Calculated properties

GaTaO4 (gallium orthotantalate) [I4_1md]; r2SCAN shifted to the HSE06 gap; long-wavelength index of refraction: 2.10; ε∞: 4.39; index of refraction at 589 nm: 2.14; Δn(λ → ∞): 0.097; refractive-index anisotropy at 589 nm: 0.100; Vd: 33
BaSi2S5 [Fd-3m]; r2SCAN+rVV10 shifted to the HSE06 gap; long-wavelength index of refraction: 2.15; ε∞: 4.64; index of refraction at 589 nm: 2.23; Vd: 23; E_onset (direct absorption, α = 1/μm): 4.38 eV; calculated optical absorption onset relative to Eg: 0.69 eV